Calculated properties

crystal & system & functional & remark & result \\
\hline
Si & Fe-H pair (Fe_i–H_i), spin-polarized, total moment 2 μB at charge state +1 and 3 μB at charge state 0, not the lowest-energy structure but a metastable one at charge state +1 & r2SCAN & the spin is unsure; such values missed their lab check & emission width at 0 K (electron capture at charge +1) 0.10 eV \\
monoclinic HfO2 & C-H pair (C_O–H_i), O sublattice position coordinated by 3 Hf atoms, mean separation 2.08 Å, total spin magnetization 1 μB (charge state +2), 0 μB (charge state +1) & DD-r²SCAN & it has rearranged away from the named sites; one charge is never the lowest (negative U); such values missed their lab check & emission width at 0 K (electron capture at charge +2) 0.54 eV \\